Calculated properties

With r2SCAN, we obtain for ScZrRuCo in P4mm (+2.4% biaxial strain in the (100) plane) a density of states N(E) averaged over approximately E$_F$ ± 0.2 eV of 0.414 states/eV per atom, a mean carrier speed at the Fermi energy of 3.430 10⁵ m/s, an E(ε) − E(0) of 18.18 meV/atom and a mean in-plane stress σ$_∥$ (positive = tensile) of 7.082 GPa.